crystal, case, functional, remark, lower limit of log10 of the uptake rate on Mo(110) over that on dried SiO2 (400 °C), lower limit of log10 of the uptake rate on Mo(110) over that on dried SiO2 (550 °C), upper limit of log10 of the uptake rate on Mo(110) over that on dried SiO2 (400 °C), upper limit of log10 of the uptake rate on Mo(110) over that on dried SiO2 (550 °C)
"bare Mo(110) versus dried amorphous SiO2, with strained, exposed Si and 1.4 free OH per nm²", "initial uptake of MoCl5 after the inhibitor (dimethylamino)trimethylsilane (100 Pa; a full layer wherever it stays), precursor at 10 Pa", transition-state theory on optB88-vdW//r²SCAN+rVV10 (no better than guessing on published processes), "r2SCAN+rVV10 missed its lab check on sticking probabilities; first steps on ideal surfaces, not a film's selectivity; one patch of a glass that a learned potential made; the limits are for a further step that takes 1 s or no time; the slab has a lower form; this approach missed its lab check on selectivity; uptake on Mo(110) may be too high", 5.8, 5.7, 8.9, 10.4